Simulation summary

Formula  Symmetry  System  Method  Remark  Result
stishovite (SiO2)  P42/mnm  Na substituting for Si, 25% Na  LDA  -  net spin magnetization integrated over the cell 3 μB; largest local spin magnetic moment μ_spin 0.548 μB
LiCaAlN2  P21/c  Ag substituting for Ca, 1 in 8  r²SCAN+D3(BJ)-ATM  -  net spin magnetization integrated over the cell 1 μB; largest local spin magnetic moment μ_spin 0.215 μB
AuCs5As2  R-3m, rhombohedral  nickel-on-gold substitution, 1 in every 4 substituted  PBEsol  -  net spin magnetization integrated over the cell 1 μB; largest local spin magnetic moment μ_spin 0.612 μB
BaH4O2I2  C2/c, monoclinic  sulfur-on-iodine substitution, 1 in every 8 substituted  r²SCAN+rVV10  -  net spin magnetization integrated over the cell 1 μB
Mg2HfO4  Fd-3m  neutral Mg vacancy, 28-atom cell  rMS-RPBEl  -  net spin magnetization integrated over the cell 2 μB; largest local spin magnetic moment μ_spin 0.376 μB
Li2TeI6  -  neutral Li-on-Te antisite in a sheet, 63-atom cell  HSE06  -  net spin magnetization integrated over the cell 3 μB; largest local spin magnetic moment μ_spin 0.376 μB
MgGa2SnN4  Pm  neutral Mg vacancy, 32-atom cell  PBEsol  -  net spin magnetization integrated over the cell 2 μB; largest local spin magnetic moment μ_spin 0.488 μB
Hf3GeO8  I-42m  Lu substituting for Hf (8-fold site), 1 in 12  r²SCAN+D3(BJ)  doubtful: the moment doesn't fit the electron count, so bands are partly filled on this k-mesh  net spin magnetization integrated over the cell 0.891 μB; largest local spin magnetic moment μ_spin 0.073 μB
Mn3WO6  R-3  Mo substituting for W (site 1 of 2), 1 in 4  PBEsol+SOC  not the ground state  net spin magnetization integrated over the cell 59.96 μB; largest local spin magnetic moment μ_spin 4.370 μB; largest single-atom μ_orb (magnitude) 0.036 μB
gamma-InSe  R3m  Au substituting for In (site 2 of 2), 25% Au  LDA  -  net spin magnetization integrated over the cell 0.053 μB; largest local spin magnetic moment μ_spin 0.025 μB
Bi2CaO6  P4_2/mnm, tetragonal  neutral bismuth monovacancy, 36-site supercell  PBEsol  doubtful: the cell isn't fully relaxed  net spin magnetization integrated over the cell 5 μB; largest local spin magnetic moment μ_spin 0.835 μB
beta-V2O5  P21/m  Ir substituting for V (4-fold site), 1 in 8  r²SCAN+D3(BJ)  -  net spin magnetization integrated over the cell 2 μB
CsGeBiBr6  P312  S substituting for Br, 1 in 18  r2SCAN  -  net spin magnetization integrated over the cell 0.999 μB; largest local spin magnetic moment μ_spin 0.268 μB
SnZrS3Se  Pmn2_1, orthorhombic  neutral interstitial zirconium, 24-site supercell  r2SCAN  doubtful  net spin magnetization integrated over the cell 0.256 μB; largest local spin magnetic moment μ_spin 0.035 μB
rutile titanium(IV) oxide  P4_2/mnm, tetragonal  lanthanum-on-titanium substitution, 25% La doping  HLE17  -  net spin magnetization integrated over the cell 1 μB; largest local spin magnetic moment μ_spin 0.756 μB
AlGa5P6  Pmm2, orthorhombic  neutral aluminum antisite on the phosphorus site (site 2 of 4), 24-site supercell  optB86b-vdW  doubtful  net spin magnetization integrated over the cell 0.280 μB; largest local spin magnetic moment μ_spin 0.021 μB